First-principles data

| Crystal | Space group | Theory | Result |
|---|---|---|---|
| CaRhGa4 | Cmcm | r2SCAN | real permittivity ε′ at 633 nm -10; ε2 at 633 nm 22 |
| C10H11NO4S | No. 2 | r²SCAN+rVV10 | G 4.4 GPa; Young's modulus 11.5 GPa; Poisson's ratio σ 0.30; crystallographic density Dx 1.51 g/cm³; modulus of hydrostatic compression 9.0 GPa; universal anisotropy index (5G_V/GR + KV/KR − 6) 4.1 |
| Ba3FeNb2O9 | No. 12 | r²SCAN+U | electron effective mass m* 1.00 m_0 |
| BaIn2P2 | No. 194 | r²SCAN+rVV10 | G 35.0 GPa; Young's modulus 86.7 GPa; Poisson's ratio σ 0.24; crystallographic density Dx 5.14 g/cm³; modulus of hydrostatic compression 55.5 GPa; universal anisotropy index (5G_V/GR + KV/KR − 6) 0.00 |
| ScMg2Ir | No. 63 | r2SCAN | absorption cross section per particle volume (C_abs/V) for a small sphere immersed in water, 400 to 700 nm 19 μm²/μm³; absorption cross section per particle volume (C_abs/V) for a small sphere immersed in water, 700 to 1350 nm 7.3 μm²/μm³ |
| CoFeO(BO3) warwickite | No. 62 | r²SCAN+U shifted to the HSE06 gap | n(0) 2.04; ε_inf 4.15; refractive index at 589 nm 2.14; Δn (long-wavelength limit) 0.058; Δn at 589 nm 0.067; energy at which direct absorption first reaches 1 per micrometre 2.79 eV |
| Rb2Cu2HfTe4 | No. 21 | r²SCAN + spin-orbit coupling | energy separation of the spin-split valence bands 4 meV; valence-band spin-splitting strength αv 0.15 eV Å; conduction-electron spin splitting 0.00 meV; conduction-band spin-splitting coefficient α 0.17 eV Å |
| monoclinic Rb2KInF6 | - | r²SCAN shifted to the HSE06 gap | energy at which direct absorption first reaches 1 per micrometre 8.04 eV; calculated absorption onset energy minus bandgap 0.38 eV; energy at which direct absorption first reaches 10 per micrometre 8.44 eV; 589 nm absorption coefficient due to k-conserving transitions 0.00 per μm; ideal PCE at 0.5 μm absorber thickness (direct transitions only) 0.0 % |
| NbRh6Pt2 | No. 12 | r2SCAN | average Bader charge of Nb 1.57 e; average Bader charge of Rh -0.08 e; average Bader charge of Pt -0.54 e |
| Sr2MnHfO6 | No. 225 | r²SCAN+U | energy offset ΔE to the next same-spin valence band 0.00 eV |
| VMoRhIr | No. 47 | r2SCAN | unscreened plasma frequency 7.24 eV; vF,rms 6.01 ×10⁵ m/s; ρ0 × λ 6.05 ×10⁻¹⁶ Ω m²; ωp,min 7.17 eV; max. plasma freq. 7.35 eV; product of bulk resistivity and mean free path (ρ0λ) along the optimal axis 5.63 ×10⁻¹⁶ Ω m² |
| La2ZrPt4Ga3 | No. 115 | r2SCAN | N(EF) 0.70 per eV per atom |